Computed values

amorphous SiO2 with a surface OH concentration of 4.1 × 10¹⁴ cm⁻², etch step (*O)2Si(OH)2 + HF(g) + HF(g) → (*O)SiF(OH)2 + *OH + HF(g) (HF breaking the Si-O back bond, with a second HF as the proton's relay), initial Si site coordination: 4 O at 1.60/1.63/1.64/1.64 Å, A_cell = 1.45 nm² by rev-vdW-DF2//r²SCAN+rVV10 (remark: r2SCAN+rVV10 missed its lab check on barriers; a higher saddle may lie on the way; one patch of a glass that a learned potential made; one site of one small amorphous model; the surface is metastable, as it has a lower form) -> E(TS) − E(adsorbed state) 1.31 eV, TS energy relative to separated reactants 0.04 eV, reverse barrier height referenced to the adsorbed products 0.70 eV